According to HSE06 hybrid DFT, SrZn<sub>4</sub>Sn in No. 216 (remark: doubtful: it includes the strain energy of another functional's geometry) has an E<sub>form</sub> of -0.05 eV per atom.
According to SevenNet-0 (machine-learned potential), La<sub>2</sub>Hf<sub>2</sub>O<sub>5</sub>Se<sub>2</sub> in No. 139 ((001) biaxial strain, ε = +0.75%) has an average volume per atom of 18.7 Å3/atom.
At the MACE-MPA-0 (machine-learned potential) level, YCo3 in R-3m (+2.4% uniaxial strain along [0001], other dimensions held) shows a strain energy of 5.590 meV per atom and an axial stress under uniaxial loading (tensile positive) of 5.013 GPa.
According to PET-OMat-S (machine-learned potential), NdCuCoP<sub>2</sub> in No. 119 has an average volume per atom of 15.3 Å3/atom.